Calculated properties

With HISS, we obtain for an O vacancy with added H and OH near the interface of nitrided SiO2 on the polar faces of 4H-SiC (nitrided SiO₂/4H-SiC(0001) Si-face interface 1, 0.9 Å into the amorphous SiO₂) (remark: one site in one model; a lower structure may be missing; not checked against measurements) a binding energy (positive if bound) relative to a free H atom and a free OH radical (charge +2 before and after) of 8.99 eV, a binding energy (positive if bound) relative to a free H atom and a free OH radical (charge 0 before and after) of 7.35 eV, a binding energy (positive if bound) relative to a free H atom and a free OH radical (Fermi level at the VBM of 4H-SiC) of 8.99 eV, a binding energy (positive if bound) relative to a free H atom and a free OH radical (Fermi level at mid-gap of 4H-SiC) of 7.35 eV and a binding energy (positive if bound) relative to a free H atom and a free OH radical (Fermi level at the CBM of 4H-SiC) of 7.35 eV.